Relaxed structures from a DFT study of these cases:
- an O vacancy with added H and F near the interface of SiO2 on Si(001) (model 2)
- an O vacancy near the interface of SiO2 on Si(001) (model 2)

They can include metastable forms and reference structures, such as a clean host or a free molecule. Learned potentials proposed many of the starting structures, and made any amorphous part.

A periodic cell (FH7O83Si167, charge -1, net moment 1 μB), relaxed in r2SCAN:
258
Lattice="12.1738 0 0 0 12.1738 0 0.0833 -0.0539 29.9199" pbc="T T T"
H 12.114 8.179 0.043
Si 9.067 6.954 0.204
Si 7.026 10.753 0.533
O 7.853 7.945 0.648
Si 4.105 5.25 0.665
Si 0.933 0.413 0.813
O 8.591 5.576 0.906
O 3.852 6.801 1.049
H 3.522 1.243 1.089
Si 10.058 3.017 1.076
Si 11.16 7.759 1.087
O 2.043 11.426 1.133
Si 4.909 1.765 1.211
Si 0.02 4.103 1.218
Si 10.909 11.648 1.249
Si 7.314 8.848 1.934
O 2.981 9.106 1.868
Si 6.141 0.057 2.208
Si 8.73 4.597 2.219
Si 1.132 2.339 2.29
Si 4.733 3.763 2.365
Si 3.536 7.658 2.407
Si 2.509 10.568 2.448
Si 9.914 1.159 2.464
Si 12.052 6.075 2.459
Si 10.989 9.662 2.456
Si 6.737 4.284 3.522
Si 5.585 8.011 3.494
Si 7.925 0.671 3.624
Si 9.025 9.197 3.611
Si 4.346 11.505 3.608
Si 2.954 3.009 3.675
Si 1.793 6.685 3.699
Si 10.262 5.471 3.807
Si 0.631 10.23 3.82
Si 11.637 1.822 3.863
Si 6.121 6.137 4.88
Si 3.671 1.171 4.968
Si 7.302 2.49 4.975
Si 2.387 4.846 5.042
Si 9.638 7.361 5.034
Si 4.933 9.721 5.005
Si 8.486 11.004 5.006
Si 10.96 3.669 5.144
Si 0.039 12.116 5.119
Si 1.214 8.44 5.164
Si 5.481 1.842 6.34
Si 4.285 5.492 6.298
Si 1.882 0.577 6.408
Si 9.102 3.046 6.415
Si 7.851 6.715 6.39
Si 11.494 7.898 6.432
Si 3.096 9.107 6.395
Si 6.697 10.373 6.395
Si 10.327 11.552 6.398
Si 0.607 4.282 6.473
Si 6.088 0.025 7.733
Si 4.872 3.672 7.707
Si 3.67 7.28 7.736
Si 9.73 1.211 7.754
Si 1.239 2.412 7.76
Si 8.494 4.886 7.755
Si 12.137 6.1 7.811
Si 7.276 8.545 7.758
Si 10.931 9.742 7.775
Si 2.466 10.934 7.761
Si 7.914 0.6 9.105
Si 11.574 1.798 9.11
Si 3.056 3.057 9.103
Si 6.678 4.259 9.114
Si 10.312 5.474 9.147
Si 1.826 6.73 9.114
Si 5.457 7.929 9.117
Si 9.102 9.139 9.122
Si 0.609 10.351 9.109
Si 4.272 11.593 9.103
Si 12.187 -0.017 10.504
Si 3.652 1.227 10.48
Si 7.283 2.405 10.461
Si 10.935 3.617 10.463
Si 2.432 4.89 10.451
Si 6.085 6.107 10.46
Si 9.718 7.33 10.482
Si 1.21 8.551 10.498
Si 4.849 9.773 10.46
Si 8.524 10.972 10.49
Si 9.11 2.981 11.815
Si 0.591 4.273 11.791
Si 4.263 5.494 11.811
Si 7.897 6.736 11.834
Si 3.032 9.2 11.848
Si 6.665 10.397 11.806
Si 1.846 0.594 11.869
Si 5.469 1.811 11.855
Si 11.532 7.959 11.851
Si 10.362 11.541 11.877
Si 1.242 2.467 13.144
Si 8.496 4.842 13.097
Si 12.098 6.09 13.134
Si 3.663 7.346 13.129
Si 9.717 1.176 13.231
Si 4.895 3.674 13.176
Si 7.296 8.618 13.159
Si 6.019 12.145 13.247
Si 10.974 9.744 13.311
Si 2.43 10.966 13.32
Si 1.79 6.725 14.38
Si 11.598 1.87 14.491
Si 3.081 3.048 14.507
Si 6.732 4.284 14.528
Si 10.253 5.456 14.488
Si 5.49 7.966 14.49
Si 7.849 0.548 14.583
Si 9.062 9.213 14.609
Si 0.619 10.365 14.741
Si 4.261 11.509 14.739
Si 2.537 4.983 15.706
Si 7.402 2.462 15.848
Si 6.321 6.218 15.802
Si 9.322 7.173 15.78
Si 10.964 3.678 15.857
Si 12.148 0.163 16
Si 3.67 1.285 15.963
Si 1.217 8.353 15.965
Si 4.859 9.573 16.107
Si 8.456 11.005 16.117
O 7.826 6.707 16.424
F 10.929 9.625 16.896
Si 0.659 4.475 17.026
Si 4.223 6.021 17.041
Si 11.228 8.02 16.975
Si 10.094 0.249 17.242
Si 5.576 1.986 17.193
Si 9.349 2.587 17.205
Si 1.807 0.858 17.345
Si 3.239 8.215 17.303
Si 6.748 9.951 17.532
H 0.272 5.673 17.835
O 5.337 3.326 18.093
H 2.183 11.872 18.194
O 6.039 0.847 18.252
Si 1.487 2.921 18.519
O 11.208 7.781 18.596
O 9.103 3.342 18.671
Si 4.27 4.376 18.706
O 3.017 8.523 18.911
O 2.909 3.55 19.044
Si 6.025 11.599 19.006
O 9.916 10.062 19.255
Si 7.217 8.384 19.369
Si 10.484 11.571 19.387
O 6.2 7.101 19.48
O 8.748 7.811 19.555
Si 10.201 8.526 19.627
O 4.531 11.373 19.612
O 0.502 2.855 19.813
O 12.059 11.613 19.844
O 4.857 4.907 20.12
Si 8.902 3.182 20.269
O 7.064 11.679 20.256
Si 2.953 8.321 20.517
O 9.653 0.039 20.63
O 7.896 1.957 20.566
H 6.919 9.201 20.569
Si 5.363 6.34 20.659
O 2.316 -0.004 20.797
Si 8.131 0.428 21.032
O 10.325 2.869 20.967
O 8.255 4.484 20.993
O 4.06 7.241 21.026
O 1.452 7.91 20.956
O 10.966 8.568 21.036
Si 3.661 11.267 20.964
Si 11.904 2.687 21.211
O 3.275 9.726 21.231
Si 0.74 12.037 21.163
O 0.136 1.229 21.78
O 11.777 6.292 21.79
Si 12.219 7.844 21.752
O 6.319 5.993 21.932
O 4.557 11.748 22.213
O 0.152 3.768 22.324
Si 7.346 4.786 22.312
O 0.658 10.891 22.277
H 7.961 0.269 22.479
O 6.584 3.42 22.762
Si 12.042 5.216 22.953
O 0.128 8.561 23.215
O 8.257 5.226 23.586
Si 12.23 10.149 23.562
O 1.179 5.74 23.717
Si 4.598 0.013 23.761
O 4.96 1.581 23.769
O 10.72 10.704 23.781
O 10.833 5.268 24.008
Si 6.122 2.635 24.103
O 3.142 11.905 24.411
Si 9.437 4.774 24.609
O 5.714 11.391 24.602
O 9.55 3.159 24.709
O 7.34 1.825 24.816
O 8.211 10.632 24.755
O 6.327 8.874 24.94
O 0.973 10.465 24.866
O 3.256 5.189 25.023
O 5.615 6.348 24.951
Si 9.735 11.075 25.012
O 5.521 3.735 25.111
O 9.682 0.52 25.207
Si 1.673 5.381 25.197
Si 6.73 10.389 25.334
Si 8.846 1.895 25.426
Si 4.764 5.09 25.51
Si 2.393 10.962 25.482
O 0.989 3.96 25.616
Si 6.06 7.598 25.875
O 3.328 9.698 25.865
O 9.22 5.442 26.071
O 1.298 6.611 26.187
O 10.307 10.164 26.215
O 2.925 2.443 26.584
O 7.398 7.24 26.704
O 0.462 1.541 26.807
Si 1.387 2.896 26.781
O 4.873 7.909 26.928
O 2.154 11.737 26.877
O 8.782 2.216 27.004
O 6.673 10.541 26.963
O 4.748 5.172 27.124
H 3.635 2.653 27.201
Si 8.294 6.02 27.27
Si 3.743 8.997 27.277
O 12.025 8.493 27.48
Si 1.101 7.425 27.579
Si 11.129 9.863 27.565
Si 0.908 0.217 27.666
O 7.319 4.814 27.762
O 12.008 11.198 27.836
O 2.435 8.295 27.915
O 5.44 2.924 28.078
O 5.511 0.301 28.245
O 1.132 3.682 28.152
Si 5.784 4.514 28.162
O 4.422 10.062 28.302
Si 5.841 10.874 28.348
O 9.285 0.143 28.479
Si 8.886 1.713 28.523
O 9.165 6.598 28.51
O 0.927 6.274 28.72
O 10.005 9.779 28.752
Si 5.869 1.675 29.038
O 1.276 0.735 29.157
O 7.465 1.822 29.28
Si 1.313 4.784 29.301
O 9.89 2.644 29.378
O 5.5 5.134 29.616
Si 9.393 11.09 29.578
O 2.891 4.721 29.728

A periodic cell (FH7O83Si167, charge -1, net moment 1 μB), relaxed in r2SCAN:
258
Lattice="12.1738 0 0 0 12.1738 0 0.0833 -0.0539 29.9199" pbc="T T T"
H 12.112 8.178 0.043
Si 9.065 6.953 0.202
Si 7.025 10.753 0.535
O 7.851 7.943 0.647
Si 4.104 5.25 0.663
Si 0.931 0.414 0.814
O 8.59 5.574 0.906
O 3.852 6.801 1.048
H 3.518 1.244 1.087
Si 10.058 3.017 1.077
Si 11.159 7.758 1.086
O 2.041 11.426 1.132
Si 4.905 1.765 1.209
Si 0.019 4.102 1.216
Si 10.907 11.648 1.25
Si 7.313 8.847 1.933
O 2.98 9.105 1.867
Si 6.138 0.057 2.207
Si 8.729 4.597 2.22
Si 1.13 2.339 2.292
Si 4.731 3.762 2.363
Si 3.535 7.657 2.406
Si 2.507 10.568 2.447
Si 9.912 1.158 2.465
Si 12.051 6.074 2.458
Si 10.987 9.661 2.456
Si 6.735 4.281 3.522
Si 5.583 8.009 3.494
Si 7.923 0.669 3.624
Si 9.024 9.195 3.611
Si 4.344 11.504 3.608
Si 2.953 3.008 3.674
Si 1.792 6.684 3.698
Si 10.262 5.469 3.807
Si 0.629 10.228 3.82
Si 11.635 1.821 3.864
Si 6.12 6.135 4.88
Si 3.67 1.17 4.968
Si 7.3 2.487 4.975
Si 2.386 4.844 5.042
Si 9.637 7.358 5.036
Si 4.932 9.719 5.005
Si 8.484 11.002 5.006
Si 10.958 3.667 5.146
Si 0.037 12.114 5.119
Si 1.213 8.437 5.163
Si 5.479 1.839 6.341
Si 4.285 5.489 6.298
Si 1.881 0.575 6.407
Si 9.1 3.044 6.417
Si 7.85 6.711 6.392
Si 11.494 7.894 6.433
Si 3.095 9.103 6.395
Si 6.696 10.369 6.395
Si 10.326 11.549 6.398
Si 0.606 4.28 6.474
Si 6.088 0.022 7.732
Si 4.872 3.669 7.709
Si 3.67 7.276 7.737
Si 9.73 1.208 7.753
Si 1.24 2.409 7.761
Si 8.492 4.883 7.758
Si 12.137 6.096 7.812
Si 7.274 8.541 7.759
Si 10.93 9.738 7.774
Si 2.465 10.931 7.76
Si 7.915 0.595 9.104
Si 11.574 1.794 9.11
Si 3.057 3.053 9.106
Si 6.677 4.256 9.118
Si 10.311 5.468 9.148
Si 1.826 6.724 9.117
Si 5.457 7.923 9.119
Si 9.102 9.133 9.121
Si 0.609 10.346 9.108
Si 4.272 11.588 9.102
Si 3.656 1.222 10.48
Si 7.286 2.4 10.462
Si 10.936 3.612 10.466
Si 2.431 4.884 10.456
Si 6.081 6.102 10.468
Si 9.717 7.324 10.483
Si 1.21 8.546 10.499
Si 4.846 9.768 10.459
Si 8.525 10.966 10.487
Si 12.187 12.151 10.501
Si 9.112 2.974 11.819
Si 0.59 4.267 11.795
Si 4.258 5.491 11.821
Si 7.897 6.729 11.838
Si 6.665 10.39 11.8
Si 1.849 0.586 11.864
Si 5.476 1.804 11.856
Si 11.532 7.95 11.85
Si 3.031 9.194 11.851
Si 10.364 11.534 11.872
Si 1.244 2.457 13.143
Si 8.498 4.836 13.102
Si 12.097 6.084 13.139
Si 3.652 7.343 13.143
Si 9.722 1.164 13.23
Si 4.9 3.665 13.177
Si 7.294 8.614 13.156
Si 6.029 12.134 13.248
Si 10.975 9.736 13.307
Si 2.43 10.964 13.32
Si 1.772 6.734 14.4
Si 11.607 1.847 14.491
Si 3.086 3.029 14.503
Si 6.734 4.278 14.533
Si 10.255 5.449 14.495
Si 5.49 7.961 14.492
Si 7.863 0.526 14.587
Si 9.066 9.195 14.603
Si 0.619 10.353 14.737
Si 4.268 11.5 14.736
Si 2.553 4.976 15.688
Si 7.409 2.448 15.84
Si 6.323 6.216 15.807
Si 9.327 7.171 15.785
Si 10.971 3.662 15.851
Si 12.156 0.136 16.004
Si 3.681 1.27 15.965
Si 1.173 8.366 15.984
Si 4.854 9.567 16.108
Si 8.476 10.978 16.126
O 7.828 6.705 16.427
H 10.831 9.568 16.851
Si 0.705 4.389 17.001
Si 4.215 6.02 17.044
Si 11.175 8.112 16.983
Si 10.104 0.244 17.239
Si 5.588 1.984 17.194
Si 9.352 2.579 17.198
Si 1.832 0.788 17.349
Si 3.217 8.218 17.302
Si 6.745 9.947 17.533
F 0.311 5.681 17.909
O 5.358 3.336 18.076
H 2.213 11.779 18.164
O 6.051 0.855 18.265
Si 1.521 2.846 18.515
O 11.184 7.84 18.608
O 9.101 3.33 18.663
Si 4.273 4.363 18.701
O 3.014 8.529 18.911
O 2.934 3.5 19.036
Si 6.037 11.601 19.008
O 9.933 10.098 19.207
Si 7.188 8.396 19.386
Si 10.501 11.6 19.389
O 6.199 7.088 19.476
O 8.728 7.872 19.614
Si 10.19 8.57 19.64
O 4.544 11.378 19.618
O 0.51 2.845 19.791
O 12.074 11.639 19.849
O 4.848 4.899 20.118
Si 8.907 3.181 20.264
O 7.086 11.673 20.251
Si 2.948 8.325 20.516
O 9.668 0.043 20.643
O 7.906 1.955 20.572
H 6.829 9.206 20.575
Si 5.355 6.334 20.655
O 2.33 0.007 20.799
Si 8.142 0.426 21.037
O 10.336 2.875 20.953
O 8.255 4.482 20.985
O 4.053 7.238 21.019
O 1.445 7.929 20.961
O 10.962 8.628 21.048
Si 3.671 11.269 20.968
Si 11.916 2.703 21.196
O 3.281 9.729 21.23
Si 0.754 12.058 21.172
O 0.155 1.254 21.785
O 11.751 6.331 21.797
Si 12.209 7.878 21.752
O 6.312 5.987 21.927
O 4.565 11.744 22.22
O 0.162 3.804 22.288
Si 7.346 4.785 22.305
O 0.667 10.915 22.287
H 7.964 0.264 22.482
O 6.587 3.417 22.757
Si 12.036 5.241 22.939
O 0.131 8.585 23.221
O 8.256 5.227 23.578
Si 12.232 10.171 23.568
O 1.172 5.756 23.712
Si 4.6 0.016 23.765
O 4.958 1.585 23.767
O 10.721 10.725 23.781
O 10.832 5.263 24.002
Si 6.12 2.639 24.1
O 3.144 11.91 24.414
Si 9.435 4.777 24.604
O 5.716 11.399 24.611
O 9.546 3.162 24.71
O 7.336 1.83 24.819
O 8.211 10.634 24.757
O 5.614 6.354 24.949
O 6.325 8.88 24.94
O 0.97 10.484 24.876
O 3.253 5.199 25.015
Si 9.734 11.083 25.014
O 5.516 3.742 25.104
O 9.677 0.526 25.215
Si 1.669 5.388 25.189
Si 6.731 10.392 25.338
Si 8.84 1.9 25.43
Si 4.76 5.096 25.505
Si 2.394 10.971 25.488
O 0.989 3.964 25.607
Si 6.058 7.603 25.874
O 3.325 9.703 25.868
O 9.217 5.448 26.065
O 1.295 6.614 26.185
O 10.308 10.167 26.214
O 2.925 2.445 26.576
O 7.397 7.246 26.704
O 0.463 1.546 26.805
Si 1.387 2.901 26.773
O 4.871 7.911 26.927
O 2.16 11.745 26.884
O 8.775 2.223 27.008
O 6.676 10.541 26.967
O 4.741 5.172 27.119
H 3.636 2.662 27.191
Si 8.292 6.024 27.266
Si 3.741 8.999 27.278
O 12.025 8.498 27.479
Si 1.1 7.427 27.578
Si 11.13 9.867 27.564
Si 0.908 0.223 27.667
O 7.313 4.818 27.755
O 12.009 11.203 27.835
O 2.434 8.295 27.916
O 5.437 2.926 28.075
O 1.135 3.687 28.144
O 5.51 0.302 28.244
Si 5.78 4.516 28.157
O 4.422 10.062 28.304
Si 5.841 10.875 28.35
O 9.281 0.146 28.48
Si 8.881 1.716 28.526
O 9.163 6.596 28.509
O 0.924 6.275 28.719
O 10.005 9.783 28.75
Si 5.866 1.677 29.036
O 1.272 0.741 29.159
O 7.461 1.825 29.284
Si 1.311 4.785 29.298
O 9.887 2.646 29.381
O 5.497 5.135 29.612
Si 9.392 11.091 29.578
O 2.889 4.722 29.727

A periodic cell (FH7O83Si167, charge -1, net moment 1 μB), relaxed in r2SCAN:
258
Lattice="12.1738 0 0 0 12.1738 0 0.0833 -0.0539 29.9199" pbc="T T T"
H 12.098 8.173 0.045
Si 9.056 6.944 0.213
Si 7.018 10.745 0.537
Si 4.104 5.244 0.665
O 7.842 7.934 0.657
Si 0.933 0.403 0.803
O 8.583 5.565 0.917
H 3.519 1.236 1.091
Si 10.06 3.009 1.083
O 3.854 6.795 1.052
Si 11.152 7.749 1.093
O 2.041 11.416 1.129
Si 4.906 1.759 1.21
Si 0.022 4.095 1.214
Si 10.906 11.638 1.243
Si 7.309 8.84 1.942
O 2.983 9.096 1.871
Si 6.138 0.051 2.209
Si 8.73 4.585 2.228
Si 1.134 2.328 2.286
Si 4.733 3.755 2.366
Si 3.536 7.648 2.412
Si 2.508 10.559 2.446
Si 9.917 1.147 2.467
Si 12.052 6.064 2.461
Si 10.986 9.654 2.458
Si 6.737 4.267 3.53
Si 5.584 7.996 3.502
Si 7.926 0.656 3.627
Si 9.024 9.183 3.615
Si 4.345 11.493 3.611
Si 2.955 2.995 3.676
Si 1.795 6.67 3.703
Si 10.266 5.455 3.813
Si 0.632 10.215 3.821
Si 11.642 1.807 3.863
Si 6.123 6.12 4.889
Si 3.675 1.158 4.973
Si 7.304 2.472 4.981
Si 2.39 4.83 5.047
Si 9.641 7.345 5.04
Si 4.933 9.707 5.01
Si 8.487 10.989 5.011
Si 10.965 3.651 5.15
Si 0.045 12.101 5.12
Si 1.216 8.424 5.166
Si 5.485 1.822 6.349
Si 4.288 5.47 6.308
Si 1.888 0.556 6.413
Si 9.107 3.026 6.421
Si 7.856 6.697 6.398
Si 11.499 7.876 6.438
Si 3.099 9.085 6.401
Si 6.7 10.353 6.401
Si 10.334 11.531 6.398
Si 0.613 4.261 6.481
Si 6.093 0.003 7.74
Si 4.878 3.648 7.721
Si 3.675 7.258 7.747
Si 9.741 1.186 7.753
Si 1.248 2.389 7.768
Si 8.5 4.866 7.762
Si 12.144 6.078 7.818
Si 7.279 8.526 7.767
Si 10.936 9.721 7.778
Si 2.472 10.911 7.768
Si 7.928 0.569 9.103
Si 11.583 1.769 9.115
Si 3.065 3.023 9.12
Si 6.688 4.237 9.126
Si 1.832 6.701 9.127
Si 5.463 7.906 9.13
Si 9.11 9.116 9.128
Si 0.615 10.324 9.114
Si 4.279 11.563 9.114
Si 10.319 5.448 9.154
Si 3.658 1.187 10.499
Si 7.305 2.372 10.457
Si 10.945 3.587 10.468
Si 2.441 4.858 10.464
Si 6.094 6.086 10.479
Si 9.727 7.306 10.489
Si 1.217 8.525 10.508
Si 4.856 9.748 10.479
Si 8.534 10.946 10.499
Si 12.193 12.126 10.511
Si 5.5 1.765 11.845
Si 9.125 2.943 11.823
Si 0.601 4.23 11.8
Si 4.269 5.467 11.825
Si 6.682 10.366 11.82
Si 1.846 0.545 11.89
Si 7.914 6.713 11.851
Si 11.541 7.926 11.859
Si 3.034 9.174 11.867
Si 10.372 11.513 11.887
Si 8.513 4.807 13.099
Si 12.111 6.052 13.134
Si 3.659 7.322 13.148
Si 1.248 2.422 13.16
Si 4.931 3.625 13.151
Si 7.314 8.594 13.185
Si 9.739 1.145 13.251
Si 10.976 9.712 13.32
Si 6.042 12.112 13.263
Si 2.416 10.92 13.364
Si 1.783 6.691 14.401
Si 11.616 1.825 14.534
Si 3.127 2.986 14.471
Si 6.744 4.254 14.521
Si 10.274 5.413 14.488
Si 5.495 7.945 14.499
Si 7.877 0.513 14.606
Si 9.09 9.184 14.646
Si 4.27 11.485 14.746
Si 0.585 10.303 14.795
Si 2.613 4.921 15.644
Si 7.431 2.446 15.848
Si 6.317 6.185 15.801
Si 9.319 7.128 15.773
Si 11.011 3.662 15.89
Si 3.691 1.256 15.976
Si 1.126 8.273 16.018
Si 12.152 0.11 16.062
Si 4.845 9.555 16.108
Si 8.478 10.971 16.16
O 7.824 6.669 16.412
Si 0.816 4.323 16.98
Si 4.22 5.992 17.035
Si 11.195 7.662 17.111
Si 5.6 1.997 17.192
Si 9.368 2.592 17.223
Si 10.097 0.225 17.302
Si 3.21 8.187 17.283
Si 1.858 0.743 17.387
Si 6.724 9.968 17.546
H 0.707 5.472 17.905
O 10.896 9.023 17.98
O 5.37 3.342 18.087
H 2.255 11.703 18.147
O 6.068 0.866 18.253
F 11.235 6.596 18.333
Si 1.564 2.809 18.532
O 9.101 3.378 18.666
Si 4.284 4.364 18.72
O 3.032 8.527 18.887
Si 6.056 11.637 19.038
O 2.961 3.48 19.083
O 8.855 7.926 19.343
Si 7.275 8.392 19.311
Si 10.166 8.877 19.426
O 6.329 7.059 19.456
Si 10.409 11.763 19.538
O 4.556 11.415 19.634
O 9.638 10.351 19.749
O 0.495 2.858 19.763
O 12.005 11.723 19.905
O 4.868 4.947 20.116
Si 8.9 3.297 20.272
O 7.101 11.788 20.279
Si 3.005 8.336 20.493
H 7.014 9.172 20.546
O 7.817 2.136 20.59
Si 5.433 6.368 20.637
O 11.241 8.529 20.551
O 9.66 0.428 20.706
O 2.317 0.078 20.774
O 10.338 3.037 20.968
O 8.263 4.602 21
O 4.191 7.348 20.986
O 1.572 7.776 20.975
Si 3.64 11.31 20.955
Si 8.086 0.618 21.07
Si 0.746 -0.022 21.185
Si 11.914 2.785 21.184
O 3.201 9.777 21.182
Si 0.079 7.849 21.585
O 0.147 1.344 21.801
O 11.698 6.351 21.772
O 6.32 6.031 21.956
O 4.531 11.745 22.223
O 0.22 3.872 22.266
Si 7.352 4.833 22.333
O 0.691 11.023 22.311
H 7.887 0.436 22.511
O 6.595 3.458 22.776
Si 12.029 5.289 22.928
O 12.202 8.648 23.007
Si 12.214 10.189 23.508
O 8.251 5.261 23.617
O 1.146 5.829 23.719
Si 4.583 0.023 23.766
O 4.961 1.589 23.751
O 10.712 10.75 23.765
O 10.829 5.266 23.993
Si 6.11 2.657 24.101
O 3.126 11.91 24.413
Si 9.44 4.788 24.617
O 5.701 11.404 24.608
O 9.54 3.171 24.713
O 8.201 10.645 24.742
O 7.321 1.854 24.835
O 0.974 10.392 24.826
O 6.319 8.885 24.937
O 3.235 5.232 25.006
O 5.608 6.358 24.957
Si 9.723 11.093 25.003
O 5.476 3.746 25.101
O 9.662 0.534 25.215
Si 1.65 5.418 25.183
Si 6.723 10.399 25.33
Si 8.831 1.913 25.435
Si 4.738 5.108 25.504
Si 2.371 10.941 25.46
O 0.982 3.984 25.591
Si 6.059 7.608 25.875
O 3.326 9.696 25.86
O 9.238 5.45 26.085
O 1.279 6.629 26.198
O 10.3 10.165 26.194
O 2.912 2.449 26.559
O 7.406 7.251 26.694
O 0.452 1.563 26.801
Si 1.378 2.918 26.758
O 2.106 11.721 26.847
O 4.878 7.919 26.936
O 8.779 2.231 27.014
O 6.674 10.547 26.96
O 4.717 5.174 27.12
H 3.626 2.669 27.168
Si 8.29 6.026 27.268
Si 3.741 9.004 27.276
O 12.022 8.516 27.489
Si 1.095 7.442 27.59
Si 11.111 9.877 27.555
Si 0.886 0.229 27.651
O 7.297 4.824 27.738
O 11.967 11.228 27.827
O 2.434 8.306 27.919
O 5.427 2.927 28.07
O 1.135 3.709 28.128
Si 5.766 4.519 28.149
O 5.52 0.308 28.242
O 4.416 10.078 28.295
Si 5.841 10.879 28.345
O 9.258 0.147 28.485
Si 8.876 1.721 28.53
O 9.15 6.591 28.521
O 0.926 6.289 28.732
O 9.982 9.784 28.736
Si 5.863 1.685 29.036
O 1.274 0.728 29.145
O 7.456 1.847 29.286
Si 1.31 4.792 29.296
O 9.891 2.639 29.386
O 5.494 5.132 29.609
Si 9.379 11.089 29.577
O 2.886 4.72 29.732
